{"compound": "RbB2NbO6", "space_group": "Pmn21", "system": "Ta substituting for Nb, 1 in 4", "method": "DD-RSH-CAM", "calculated largest spacing between adjacent energy levels near the Fermi level [eV]": 6.641, "calculated gap between the highest occupied and lowest unoccupied levels [eV]": 6.641}
{"compound": "Rh2AgSn4", "space_group": "R-3m", "system": "Pt substitutional on Rh, 1/8 substitution", "method": "r2SCAN meta-GGA", "electronic DOS in a window of about ±0.4 eV centered on the Fermi energy [states/eV per atom]": 0.386}
{"compound": "YCo2Ir3", "space_group": "Cmmm", "method": "DFT (PBEsol)", "average distance d_avg from Ir to the 6 nearest atoms [Å]": 2.557}
{"compound": "MgScGa", "space_group": "P-62m", "system": "(10-10) surface, 6.0 Å film", "method": "DFT (PBEsol)", "calculated band gap Eg [eV]": 0.00}
{"compound": "Pd2AgZn", "space_group": "Fm-3m", "system": "Co substitutional on Pd, 1/16 substitution", "method": "r2SCAN meta-GGA", "length of lattice vector a [Å]": 6.207}
{"compound": "TiNbAlN", "space_group": "P-6m2", "system": "neutral Ti vacancy, 32-atom cell, from the pure elements", "method": "rMS-RPBEl", "remark": "doubtful: it includes the strain energy of another functional's geometry", "formation energy E_f [eV]": 2.94}
{"compound": "FeZnSnO4", "space_group": "Imma", "system": "neutral H interstitial, 28-atom cell", "method": "r2SCAN meta-GGA", "electronic DOS in a window of about ±0.4 eV centered on the Fermi energy [states/eV per atom]": 0.135, "spin polarisation near the Fermi level [%]": -70.16, "total spin moment per cell [μ_B]": 15.74, "highest spin moment of any atom [μ_B]": 3.534}
{"compound": "BeAs2", "space_group": "P2_1/c", "system": "neutral interstitial As, supercell of 48 atoms", "method": "r2SCAN meta-GGA", "total spin moment per cell [μ_B]": 1, "highest spin moment of any atom [μ_B]": 0.270}
{"compound": "InTeS", "space_group": "P2_1/c", "system": "(010) surface, 10.4 Å slab", "method": "DFT (PBEsol)", "CBM depth below vacuum [eV]": 4.60}
{"compound": "Pt5InBi", "space_group": "P4/mmm", "system": "neutral missing In atom, pure-element reservoirs, 28-atom supercell", "method": "r2SCAN meta-GGA", "formation energy E_f [eV]": 2.59}
{"compound": "InMnF3", "space_group": "C2/m", "method": "HISS", "remark": "not the ground state", "magnetic moment per atom [μB/atom]": 1.00}
{"compound": "Y8ZnTe4Se3", "space_group": "R-3m", "system": "neutral Te vacancy (site 1 of 2), 32-atom cell, from the pure elements", "method": "HSE06 hybrid DFT", "remark": "doubtful: it includes the strain energy of another functional's geometry", "formation energy E_f [eV]": 4.16}
{"compound": "K2CdO2", "space_group": "Pbcn", "system": "(010) surface, 9.2 Å film", "method": "HSE06 hybrid DFT", "average nearest-neighbour interatomic distance [Å]": 2.327, "geometric slab thickness excluding atomic radii [Å]": 7.068, "minimum interatomic distance [Å]": 2.133}
{"compound": "CaCu2P2", "space_group": "I4/mmm", "system": "As substitutional on P, 1/18 substitution", "method": "r2SCAN meta-GGA", "length of lattice vector a [Å]": 3.994, "cell parameter along the c axis [Å]": 9.844, "doped-site bond distance d_avg, averaged over the 5 nearest neighbours [Å]": 2.515, "volume change per atom [%]": 1.019}
{"compound": "Co3Ag2Cu2", "space_group": "R3m", "method": "r2SCAN meta-GGA", "electronic DOS in a window of about ±0.4 eV centered on the Fermi energy [states/eV per atom]": 0.571, "spin polarisation near the Fermi level [%]": -53.67, "highest spin moment of any atom [μ_B]": 2.030}
{"compound": "Hf5S5Se3Te2", "space_group": "Cm", "system": "sheet, 1 layer", "method": "rVV10", "cleaving energy [J/m²]": 0.36}
{"compound": "Sc4PN3", "space_group": "Pm-3m", "method": "WC", "remark": "doubtful: it includes the strain energy of another functional's geometry", "mixing enthalpy with respect to Fm-3m ScN and Fm-3m ScP [meV/atom]": 355.6}
{"compound": "Ti5Cu", "space_group": "Cmmm", "system": "Pt substitutional on Cu, 1/6 substitution", "method": "DFT (PBEsol)", "electronic DOS in a window of about ±0.4 eV centered on the Fermi energy [states/eV per atom]": 1.465}
{"compound": "CaAu2GaGe", "space_group": "P4/nmm", "system": "(100) surface, 4.3 Å slab", "method": "WC", "calculated band gap Eg [eV]": 0.00}
{"compound": "TaVW4", "space_group": "P4/mmm", "system": "(110) surface, 6.7 Å film", "method": "r2SCAN meta-GGA", "electronic DOS in a window of about ±0.2 eV centered on the Fermi energy [states/eV per atom]": 0.885}
{"compound": "Cs2HgBr", "space_group": "Cmcm", "system": "(001) surface, 10.3 Å slab", "method": "DFT (PBEsol)", "electronic DOS in a window of about ±0.2 eV centered on the Fermi energy [states/eV per atom]": 0.488}
{"compound": "Ag2HgGeSe4", "space_group": "I-42m", "system": "(100) surface, 8.8 Å slab", "method": "DFT (PBEsol)", "valence band maximum below the vacuum level [eV]": 5.59}
{"compound": "Ca2Pt3ZnSi4", "space_group": "C222", "system": "Sb substitutional on Si (site 1 of 3), 1/12 substitution", "method": "HSEsol", "electronic DOS in a window of about ±0.4 eV centered on the Fermi energy [states/eV per atom]": 0.312}
{"compound": "CaTiF6", "space_group": "C2/m", "system": "(100) surface, 12.3 Å film", "method": "r2SCAN meta-GGA", "valence band maximum below the vacuum level [eV]": 9.69}
{"compound": "hexagonal close-packed Ru", "system": "substitutional Be dopant, 1/36 substitution", "method": "r²SCAN+rVV10", "substitution energy [eV]": 0.63}
{"compound": "LaBiO3", "space_group": "R-3", "system": "(10-11) surface, 10.2 Å slab", "method": "HSE03", "calculated smallest direct gap [eV]": 3.695}
{"compound": "HfTiMoCu", "space_group": "P4mm", "method": "r²SCAN+SOC", "electronic DOS in a window of about ±0.4 eV centered on the Fermi energy [states/eV per atom]": 0.878}
{"compound": "MgAu6Zn5", "space_group": "C2/m", "system": "neutral missing Zn atom (site 1 of 3), supercell of 24 atoms", "method": "r2SCAN meta-GGA", "average outward movement of the atoms coordinating the defect site [Å]": -0.092, "greatest distance moved by any host atom [Å]": 0.146}
{"compound": "pseudobrookite Sc2TiO5", "system": "(001) surface, 15.0 Å slab", "method": "DFT-LDA", "calculated smallest direct gap [eV]": 3.271}
{"compound": "Ti2Nb5Mo", "space_group": "I4/mmm", "method": "r2SCAN meta-GGA", "length of lattice vector a [Å]": 4.599, "cell parameter along the c axis [Å]": 13.18}
{"compound": "V2Pt3S3Se7", "space_group": "Cm", "system": "atomically thin sheet, 1-layer-thick film", "method": "r²SCAN+D3(BJ)", "highest spin moment of any atom [μ_B]": 1.256}
{"compound": "AgAlSTe", "space_group": "Cc", "method": "PET-OMat-S (machine-learned potential)", "bulk elastic modulus [GPa]": 50}